Task: estimate the PBEsol result for orthorhombic Al1 Fe2 La3 O9 [Cmmm].
Answer: magnetic moment per atom 0.40 μB per atom

Task: estimate the rSCAN result for tetragonal Fe3 Mn1 [P4/mmm].
Answer: magnetic moment per atom 1.91 μB per atom